antiparallel bilayer SnSe₂ sliding from AbC AcB to AbC BaC stacking (stacking notation starts at the bottom, capitals mark anions) was studied in r2SCAN+rVV10 (remark: not checked against measurements), where its 2D elastic coefficient C11 for an individual layer equals 70.6 N/m and its 2D elastic coefficient C12 for an individual layer equals 17.3 N/m.

Within LDA, antiparallel bilayer PtSe₂ sliding from AbC AcB to AbC BaC stacking (ε_xx = ε_yy = -2%, atomic planes listed from the bottom, A/B/C for anions and a/b/c for cations) (remark: not checked against measurements) is found to have a 2D elastic coefficient C11 for an individual layer of 77.1 N/m and a 2D elastic coefficient C12 for an individual layer of 24.9 N/m.